ordered Ge0.75Sn0.25 (P-3m1) by PBEsol -> formation enthalpy 0.0 eV per atom
CoCr2MnGe2 (P3m1) by vdW-DF-cx (remark: not the ground state; doubtful: it includes the strain energy of another functional's geometry) -> formation enthalpy 0.0 eV per atom
Mg2LaGe2 (P-3m1) by RPBE (remark: doubtful: it includes the strain energy of another functional's geometry) -> formation enthalpy -0.5 eV per atom
ordered Sn0.2Si0.8C (Imm2) by PBE+D3(BJ) (remark: doubtful: it includes the strain energy of another functional's geometry) -> formation enthalpy 0.0 eV per atom
TaSbO5 (I4mm) by PBE -> formation enthalpy -1.8 eV per atom
ordered Al0.5In1.5O3 (R-3) by LAK (remark: doubtful: it includes the strain energy of another functional's geometry) -> formation enthalpy -2.3 eV per atom
ordered Hf0.8Zr0.2N (R-3m) by LDA (remark: doubtful: it includes the strain energy of another functional's geometry) -> formation enthalpy -2.2 eV per atom
SnTaS2Se2 (P-6m2) by LDA (remark: doubtful: it includes the strain energy of another functional's geometry) -> formation enthalpy -0.5 eV per atom
W2NbTaSi8 (Cmmm), Cmmm ordered phase, 50% dissimilar pairs by PBE (remark: doubtful: it includes the strain energy of another functional's geometry) -> formation enthalpy -0.4 eV per atom
TaHf4C5 (I4/mmm) by PBEsol -> formation enthalpy -1.0 eV per atom
InSc2N3 (C2/m) by PBEsol -> formation enthalpy -1.3 eV per atom
Co3FeGdC (P6/mmm) by PBE+U -> formation enthalpy -0.2 eV per atom
HgLi6Cl8 (Fm-3m) by MACE-MPA-0 (machine-learned potential) -> formation enthalpy -1.6 eV per atom
RuZrPb2O6 (R3m) by MACE-MPA-0 (machine-learned potential) -> formation enthalpy -1.8 eV per atom
Ge2ScGaTe5 (P3m1) by LDA -> formation enthalpy -0.4 eV per atom
NbZrHf2O8 (P2) by r2SCAN -> formation enthalpy -3.5 eV per atom